Calculated properties

According to r²SCAN, a (11-20)-oriented La3N2S surface [#164] (3.8 Å film) has a mean nearest-neighbour distance of 2.351 angstrom, a vertical distance between the film's topmost and bottommost nuclei of 2.139 angstrom and a shortest interatomic distance of 2.222 angstrom.
At the PBEsol level, the (001) surface of KBr3 [P-1] (7.0 Å film) shows a mean nearest-neighbour distance of 2.726 angstrom, a vertical distance between the film's topmost and bottommost nuclei of 5.310 angstrom and a shortest interatomic distance of 2.537 angstrom.
At the r²SCAN level, the (100) surface of WPt5 [Cmmm] (7.8 Å film) shows a mean nearest-neighbour distance of 2.628 angstrom, a vertical distance between the film's topmost and bottommost nuclei of 6.084 angstrom and a shortest interatomic distance of 2.584 angstrom.
At the PBEsol level, a film with its surfaces parallel to the (001) planes of AlCuV (about 8 Å thick, with Au for the outermost Cu) shows a mean nearest-neighbour distance of 2.537 angstrom, a distance between the outermost atomic planes of 7.222 angstrom and a nearest-neighbour separation between a substitutional atom and the host film of 2.595 angstrom.
According to r²SCAN, the (11-20) surface of HfZrSbAs [P-3m1] (9.7 Å film) has a mean nearest-neighbour distance of 2.659 angstrom, a vertical distance between the film's topmost and bottommost nuclei of 8.338 angstrom and a shortest interatomic distance of 2.544 angstrom.
At the r²SCAN+D3(BJ) level, a 2D slab of Sn2Se3 (tin sesquiselenide) [#166] (3 layers) shows a mean nearest-neighbour distance of 2.773 angstrom, a distance between the outermost atomic planes of 25.55 angstrom and an average layer-to-layer distance of 9.473 angstrom.
According to r²SCAN, the (311) surface of L12 Pt3Ag [Pm-3m] (7.1 Å film) has a mean nearest-neighbour distance of 2.677 angstrom, a vertical distance between the film's topmost and bottommost nuclei of 6.066 angstrom and a shortest interatomic distance of 2.609 angstrom.
According to PBEsol, a (110) film of Ca2YZn3 (about 8 Å thick, with Mg for the outermost Ca) has a mean nearest-neighbour distance of 2.921 angstrom, a distance between the outermost atomic planes of 4.741 angstrom and a nearest-neighbour separation between a substitutional atom and the host film of 2.873 angstrom.
At the PBEsol level, a film with its surfaces parallel to the (100) planes of CuHfSc (about 8 Å thick, with Li for the outermost Cu) shows a mean nearest-neighbour distance of 2.800 angstrom, a distance between the outermost atomic planes of 7.651 angstrom and a nearest-neighbour separation between a substitutional atom and the host film of 3.104 angstrom.
According to r²SCAN, a (010)-oriented RuTaSi surface [#62] (7.7 Å film) has a mean nearest-neighbour distance of 2.451 angstrom, a vertical distance between the film's topmost and bottommost nuclei of 5.912 angstrom and a shortest interatomic distance of 2.343 angstrom.
At the r²SCAN level, a (010)-oriented V5Si surface [#65] (12.2 Å film) shows a mean nearest-neighbour distance of 2.514 angstrom, a vertical distance between the film's topmost and bottommost nuclei of 10.12 angstrom and a shortest interatomic distance of 2.429 angstrom.
According to HSE06, a (100) slab of LaVO4 (lanthanum orthovanadate) [#125] (11.5 Å film) has a mean nearest-neighbour distance of 1.833 angstrom, a vertical distance between the film's topmost and bottommost nuclei of 10.49 angstrom and a shortest interatomic distance of 1.677 angstrom.
At the PBEsol level, a (100)-oriented CoSmSb2 surface [#129] (6.4 Å film) shows a mean nearest-neighbour distance of 2.732 angstrom, a vertical distance between the film's topmost and bottommost nuclei of 4.576 angstrom and a shortest interatomic distance of 2.431 angstrom.
According to HSE06, a (001)-oriented Ca2GeS4 surface [#70] (11.3 Å film) has a mean nearest-neighbour distance of 2.382 angstrom, a vertical distance between the film's topmost and bottommost nuclei of 9.885 angstrom and a shortest interatomic distance of 2.207 angstrom.
According to r²SCAN, a (001)-oriented Nb4SbSe8 surface [#216] (5.3 Å film) has a mean nearest-neighbour distance of 2.618 angstrom, a vertical distance between the film's topmost and bottommost nuclei of 3.419 angstrom and a shortest interatomic distance of 2.567 angstrom.
According to PBEsol, a film with its surfaces parallel to the (001) planes of AlLaGe2 (about 7 Å thick (on the ordered crystal's own axes), with Sn for the outermost Al) has a mean nearest-neighbour distance of 2.678 angstrom, a distance between the outermost atomic planes of 6.357 angstrom and a nearest-neighbour separation between a substitutional atom and the host film of 2.659 angstrom.